Simulation summary

formula; space group; case; method; remark; result
Hf3Se4Te2; No. 164; -; r²SCAN+rVV10; -; DOS within ~0.4 eV of EF 0.147 states/eV per atom
(100)-oriented ordered NaCl0.6Br0.4 surface; No. 12; thickness t = 9.1 Å; PBE; doubtful: it includes the strain energy of another functional's geometry; γ_surf 0.21 J m-2
GaAl2PAs2; No. 156; neutral P antisite on the As site (next to 4 Al), 24-atom supercell, elemental reference states; MACE-MPA-0 (machine-learned potential); -; formation energy -0.28 eV
CdGa2GeN4; No. 82; In-for-Cd substitution, +1.5% biaxial strain in the (001) plane, 1/4 doping; PBEsol; -; substitution energy 0.24 eV